{"formula": "rocksalt MgO", "case": "nitrogen substituting for oxygen (N_O), charge 0, spin 1/2, about D3d symmetry, nucleus: N with 6 Mg at 2.13 to 2.14 Å, part of the defect and with the most spin", "xc": "r2SCAN on HSE06 geometries", "remark": "in a test radical the isotropic part was over 25% off the all-electron value", "a_iso(¹⁴N) [MHz]": 33.5, "b(¹⁴N) in A∥ = a + 2b [MHz]": 35.4}
{"formula": "rutile GeO2", "sg": "P42/mnm, tetragonal", "case": "zinc substituting for germanium (Zn_Ge), lowest-energy structure taken separately for each charge", "xc": "HSEsol", "remark": "not checked against measurements", "acceptor ionization energy (−/0) [eV]": 0.24, "pressure coefficient of the energy separation from the VBM up to the (0/-1) level [meV/GPa]": -16, "shift per unit pressure of the (0/-1) trap depth measured from the conduction band edge, E_C − E_T [meV/GPa]": 67}